Calculated properties

Task: estimate the r²SCAN result for Ga2ZnPtCa in Imm2.
Answer: size of the Zn NMR quadrupolar coupling CQ 7.84 MHz and frequency of the uppermost Zn NQR line 2.29 MHz

Q: What does r²SCAN give for AlRh4Ca2Si3 in P-4m2?
A: The size of the Al NMR quadrupolar coupling CQ is 2.19 MHz and the frequency of the uppermost Al NQR line is 0.657 MHz.

Task: estimate the r²SCAN result for NaZn3C4O12 in R32.
Answer: size of the Zn NMR quadrupolar coupling CQ 2.94 MHz and frequency of the uppermost Zn NQR line 0.814 MHz

Q: What does r²SCAN give for BiIn3Pt4Sr2 in P-4m2?
A: The size of the Bi NMR quadrupolar coupling CQ is 211 MHz and the frequency of the uppermost Bi NQR line is 35.2 MHz.

Q: What does r²SCAN give for Ca5As3H in P63/mcm?
A: The size of the H NMR quadrupolar coupling CQ is 0.0038 MHz and the frequency of the uppermost H NQR line is 0.0028 MHz.

Task: estimate the r²SCAN result for SnRu2CoSc4 in R-3m.
Answer: size of the Ru NMR quadrupolar coupling CQ 9.91 MHz, frequency of the uppermost Ru NQR line 2.97 MHz, electric field gradient (EFG) Vzz at tin nuclei -0.90 ×10²¹ V/m² and EFG asymmetry parameter η at the Sn site 0.00

Q: What does r²SCAN give for RbSmO2 in R-3m?
A: The size of the O NMR quadrupolar coupling CQ is 0.270 MHz and the frequency of the uppermost O NQR line is 0.081 MHz.

Task: estimate the r²SCAN result for Cu3GeS4 in I-42m.
Answer: size of the S NMR quadrupolar coupling CQ 20.7 MHz and frequency of the uppermost S NQR line 10.3 MHz